Calculated properties

Compound; Space group; System; Theory; Cs vacancy migration barrier along the lowest-energy path (HSE06) [eV]
CsHf4O7N; C2/c; ion: Cs, by: vacancy, directions: 1; a search for hops corrected in HSE06 (with a learned potential, which alone relaxed some or all structures); 0.16